DFT results

The band of the antisymmetric deformation of CH3 bonded to Si (6 modes per cell) at the reacting site before the step O-SiMe3* + InMe3 → O-InMe2* + SiMe4 (earlier: SiMe3(NMe2) binds at O-H and loses NMe2 as HNMe2) on α-cristobalite SiO2(101) with 4.9 single silanols per nm² (1.6 nm² cell) was studied in DFT (PBEsol) (remark: such values missed their lab check in r2SCAN+rVV10), where its intensity-weighted mean harmonic frequency equals 1388 1/cm. Within DFT (PBEsol), the band of the antisymmetric N-C stretch of CH3 bonded to N (one mode per cell) at the reacting site after the step O-H* + SiMe2(NMe2)2 → O-SiMe2(NMe2)* + HNMe2 on hydroxylated monoclinic HfO2(-111) with terminal and bridging OH densities of 2.3 and 2.3 nm⁻² respectively (simulation cell of 1.3 nm²) (remark: such values missed their lab check in r2SCAN+rVV10; the product may have lower forms) is found to have an ω_harm of 1018 1/cm.